Computed values

r2SCAN run on Hf impurity at the (11-21) symmetric tilt boundary with [1-100] tilt axis in hexagonal close-packed Ru, substituting for Ru on the boundary plane, one solute atom per 0.84 nm² (remark: this method missed its lab check) finished: segregation energy from a substitutional site in bulk Ru (negative if bound) = -0.31 eV